B2GP-PLYP-D3(BJ)//ωB97X-D3(BJ) run on gas-phase dissociative electron attachment e⁻ + AlMe2(OtBu) → AlMe2⁻ + OtBu (remark: not checked against measurements) finished: thermochemical onset at 0 K = 4.32 eV
PBE0-D3(BJ)//ωB97X-D3(BJ) run on appearance of Cl⁺ from gaseous SiCl2BrI under electron impact (co-products: SiClBrI + 2 e⁻) (remark: not checked against measurements) finished: thermochemical onset at 0 K = 17.34 eV
B2GP-PLYP-D3(BJ)//ωB97X-D3(BJ) run on dissociative ionization of gaseous GaCl2(NH2) by electron impact to give GaCl2 + NH2⁺ + 2 e⁻ (remark: not checked against measurements) finished: thermochemical onset at 0 K = 14.77 eV
ωB97M-V//ωB97X-D3(BJ) run on the gas-phase ion-pair formation e⁻ + IrHCl → IrH⁺ + Cl⁻ + e⁻ (remark: not checked against measurements) finished: thermochemical onset at 0 K = 8.63 eV
B2GP-PLYP-D3(BJ)//ωB97X-D3(BJ) run on reaction NiPr2(g) + e⁻ → (CH3)2CHNC(CH3)2(g) + H⁻(g), parent molecule: diisopropylaminyl radical (remark: not checked against measurements) finished: thermochemical onset at 0 K = 0.62 eV
CCSD(T)//ωB97X-D3(BJ) run on the gas-phase dissociative electron attachment e⁻ + CoHF → CoF⁻ + H (remark: not checked against measurements) finished: thermochemical onset at 0 K = 1.47 eV
CCSD(T)//ωB97X-D3(BJ) run on gas-phase dissociative electron attachment e⁻ + MePO3H2 → CH3P(O)OH⁻ + OH, parent molecule: methylphosphonic acid (remark: not checked against measurements) finished: thermochemical onset at 0 K = 3.29 eV
B2GP-PLYP-D3(BJ)//ωB97X-D3(BJ) run on gas-phase dissociative electron attachment e⁻ + Ru(allyl)Br → Ru(allyl)⁻ + Br (remark: not checked against measurements; a ground state's spin is unsure; lacks the spin-orbit correction) finished: thermochemical onset at 0 K = 3.38 eV